{"compound": "bare CoSi2(111), ending in a Si-Co-Si trilayer", "system": "surface Si atom (bonded to 3 Co and Si, and to Co of the adsorbate; 0.1 Å above the adsorbate-free surface's top heavy atom) beside intact adsorbed Co2(CO)8, coverage 0.91 per nm²", "method": "r²SCAN+rVV10", "remark": "at best metastable, as a reacted form is lower", "shortest Si–Co bond [Å]": 2.26, "d_max(Si–Co) [Å]": 2.31, "Si-Si bond distance [Å]": 2.60, "Si(surface)-Co(adsorbate) bond distance [Å]": 2.41}